First-principles data

Crystal & Space group & Case & Functional & Remark & Result \\
\hline
calcium cobalt oxide (Ca$_{5}$CoO$_{6}$) & C2/m & neutral interstitial calcium ($\mathrm{Ca_{i}}$), 36-atom host supercell & DFT (LDA) & - & total spin moment m$_{s}$ of the cell 7 μ_B; maximum spin magnetic moment on a single atom 2.414 μ_B \\
intermetallic Mn$_{2}$CoSn & F$\bar{4}$3m & chromium dopant on a manganese site ($\mathrm{Cr_{Mn}}$) (next to 4 Mn and 4 Sn), substitution level 1/16 & DFT-PBEsol & doubtful: a reported test of magnetic order or of stability may not show what is said of it & total spin moment m$_{s}$ of the cell 22.86 μ_B \\
barium tungsten oxide (Ba$_{3}$W$_{2}$O$_{9}$) & R$\bar{3}$c & zinc dopant on a tungsten site ($\mathrm{Zn_{W}}$), substitution level 1/4 & AK13 & - & total spin moment m$_{s}$ of the cell 4 μ_B; maximum spin magnetic moment on a single atom 0.690 μ_B \\
Sn$_{5}$S$_{6}$Se$_{4}$ & - & arsenic dopant on a sulfur site ($\mathrm{As_{S}}$) (site 2 of 3) in a sheet, substitution level 1/12 & DFT-PBEsol & doubtful & total spin moment m$_{s}$ of the cell 0.320 μ_B; maximum spin magnetic moment on a single atom 0.069 μ_B \\
LaAsS & Pnma & phosphorus dopant on a sulfur site ($\mathrm{P_{S}}$), substitution level 1/8 & DFT-r2SCAN & - & total spin moment m$_{s}$ of the cell 1 μ_B; maximum spin magnetic moment on a single atom 0.474 μ_B \\
Ti$_{2}$GeO$_{6}$ & P4$_{2}$/mnm & antimony dopant on a titanium site ($\mathrm{Sb_{Ti}}$), substitution level 1/8 & DFT-PBEsol & doubtful & total spin moment m$_{s}$ of the cell 0.207 μ_B; maximum spin magnetic moment on a single atom 0.028 μ_B \\
2H-CuAlO2 & P63/mmc & Pb substituting for Al, 12.5% Pb & AM05 & doubtful & total spin moment m$_{s}$ of the cell 0.060 μ_B; maximum spin magnetic moment on a single atom 0.013 μ_B \\
AsS2 & P21 & Ga substituting for S (site 3 of 8), 1 in 16 & DFT (LDA) & - & total spin moment m$_{s}$ of the cell 0.969 μ_B; maximum spin magnetic moment on a single atom 0.078 μ_B \\
ZrSiC$_{2}$ & P3m1 & neutral vacant carbon site ($\mathrm{Va_{C}}$) (4-fold site), 36-atom host supercell & r2SCAN+D3(BJ) & doubtful & total spin moment m$_{s}$ of the cell 0.000 μ_B \\
Ba2LaRuO6 & R-3 & Se substituting for Ru, 1 in 4 & TM & not the ground state & total spin moment m$_{s}$ of the cell 8 μ_B; maximum spin magnetic moment on a single atom 1.819 μ_B \\
silver tantalum niobium telluride (Ag$_{6}$TaNbTe$_{8}$) & P$\bar{4}$m2 & manganese dopant on a silver site ($\mathrm{Mn_{Ag}}$) (site 1 of 3), substitution level 1/12 & DSH & - & total spin moment m$_{s}$ of the cell 4 μ_B; maximum spin magnetic moment on a single atom 4.541 μ_B \\
barium nickel oxide (Ba$_{3}$NiO$_{4}$) & R$\bar{3}$c & lanthanum dopant on a barium site ($\mathrm{La_{Ba}}$), substitution level 1/12 & AM05 & - & total spin moment m$_{s}$ of the cell 7.001 μ_B; maximum spin magnetic moment on a single atom 1.244 μ_B \\
zinc indium vanadium oxide (ZnIn$_{2}$VO$_{6}$) & P1 & neutral vanadium antisite on the indium site (site 1 of 2), 30-atom host supercell & AK13 & - & total spin moment m$_{s}$ of the cell 4.996 μ_B; maximum spin magnetic moment on a single atom 1.821 μ_B \\
HfSn$_{2}$S$_{2}$Se$_{4}$ & P3m1 & nitrogen dopant on a sulfur site ($\mathrm{N_{S}}$) (next to 3 Hf), substitution level 1/8 & r2SCAN+D3(BJ) & doubtful: the moment doesn't fit the electron count, so bands are partly filled on this k-mesh & total spin moment m$_{s}$ of the cell 0.556 μ_B; maximum spin magnetic moment on a single atom 0.187 μ_B \\
B6PAs3Sb2 & P3m1 & neutral P vacancy, 48-atom cell & DD-r2SCANH & - & total spin moment m$_{s}$ of the cell 1 μ_B \\
lanthanum oxide (LaO$_{2}$) & Immm & gadolinium dopant on a lanthanum site ($\mathrm{Gd_{La}}$), substitution level 1/10 & DFT-PBEsol & - & total spin moment m$_{s}$ of the cell 7 μ_B; maximum spin magnetic moment on a single atom 6.845 μ_B \\
W$_{2}$Mo$_{2}$S$_{5}$Te$_{3}$ & P3m1 & scandium dopant on a tungsten site ($\mathrm{Sc_{W}}$) (next to 6 S), substitution level 1/6 & DFT-HSE06 & doubtful & total spin moment m$_{s}$ of the cell 0.000 μ_B; maximum spin magnetic moment on a single atom 0.001 μ_B \\
strontium rhodium cobalt oxide (SrRhCoO$_{6}$) & P312 & neutral interstitial rhodium ($\mathrm{Rh_{i}}$), 27-atom host supercell & DFT-r2SCAN & - & total spin moment m$_{s}$ of the cell 2.999 μ_B; maximum spin magnetic moment on a single atom 0.579 μ_B \\
Na5NpO6 & C2/m & neutral O vacancy (site 2 of 2), 36-atom cell & LDA+U & - & total spin moment m$_{s}$ of the cell 2 μ_B; maximum spin magnetic moment on a single atom 0.998 μ_B \\
Ba6Ni5O15 & R32 & neutral Ni vacancy (site 2 of 3), 26-atom cell & DFT-PBEsol & - & total spin moment m$_{s}$ of the cell 2 μ_B; maximum spin magnetic moment on a single atom 0.249 μ_B \\
silver tetracyanoborate (AgBC$_{4}$N$_{4}$) & P$\bar{4}$3m & rhenium dopant on a silver site ($\mathrm{Re_{Ag}}$), substitution level 1/4 & r2SCAN+rVV10 & - & total spin moment m$_{s}$ of the cell 2 μ_B; maximum spin magnetic moment on a single atom 0.494 μ_B \\
orthorhombic magnesium silicon nitride & Pna2$_{1}$ & gold dopant on a silicon site ($\mathrm{Au_{Si}}$), x_Au = 25% & DFT (LDA) & doubtful: the cells may differ in a second way, such as a distortion that only some of them made, so their differences needn't come from the stated change & total spin moment m$_{s}$ of the cell 0.343 μ_B; maximum spin magnetic moment on a single atom 0.080 μ_B \\
orthorhombic CaTiO3 & Pnma & As substituting for O (5-fold site), 1 in 24 & DFT-r2SCAN & - & total spin moment m$_{s}$ of the cell 1 μ_B; maximum spin magnetic moment on a single atom 0.387 μ_B \\
wurtz-kesterite Li$_{2}$ZnGeSe$_{4}$ & - & antimony dopant on a selenium site ($\mathrm{Sb_{Se}}$) (site 3 of 4), substitution level 1/16 & DFT (LDA) & - & total spin moment m$_{s}$ of the cell 1 μ_B; maximum spin magnetic moment on a single atom 0.265 μ_B \\